- Y3Ir2Ga2Sb2 in C2/m, +1.5% uniaxial deformation along [001]: PBEsol volume 20.5 Å³/atom